formula; space group; system; functional; remark; me* [m₀]
Pt2SnO6; C2/m; atomically thin sheet, 2-layer slab; r2SCAN+D3(BJ); doubtful; 1.08
Mg6Ba6AsP5H6; P31m; -; GGA-PBEsol; -; 0.30
HgCaO2; P63/mmc; -; SOGGA; -; 0.56
Y4CaSrO8; Amm2; -; r2SCAN meta-GGA; -; 0.75
MgCd2Hg2S5; Imm2; -; BEEF-vdW; -; 0.12
half-Heusler PbPtHf; F-43m; -; DFT-LDA; -; 0.72
Tl5F3Br2; C2/m; -; GGA-PBEsol; doubtful; 0.50
AgLaCaTe3; Cmcm; -; GGA-PBEsol; -; 0.54
Ga3AlIn2P6; Cm; -; r2SCAN meta-GGA; doubtful; 0.26
Na3BrI2; I4/mmm; -; r2SCAN meta-GGA; -; 0.30
CaSr2BN3; P4/mmm; -; r2SCAN meta-GGA; -; 0.32
ZrCaAs2O8; C2/m; -; BEEF-vdW; -; 0.85
Cs2AsP2; C2/m; -; GGA-PBEsol; -; 0.54
Cd3BPO7; Cm; -; GGA-PBEsol; -; 0.40
NaH3O2; Pbca; atomically thin sheet, 1L; HSE06+D3; -; 0.75
SbBO3; P-1; sheet, 4 layers; r2SCAN+D3(BJ); -; 1.36
Ga4Se3S; Cm; atomically thin sheet, 2-layer slab; r2SCAN+D4; doubtful; 0.33
YSr2SbO6; R-3; -; HLE16; -; 0.64
MnAlSi; Pnma; -; DFT-LDA; doubtful; 1.26
HfTeSe4; C2/m; sheet, 1 layer; DFT-LDA; doubtful; 0.16
Sn2HfF8; C2/m; sheet, 1 layer; rVV10; -; 0.88
ZnRbP; P63/mmc; -; HSE06 hybrid DFT; -; 0.19
RaBr4; P-1; -; GGA-PBEsol; -; 0.57
Cs2Ga2AsPO; Cm; -; OFR2; -; 0.32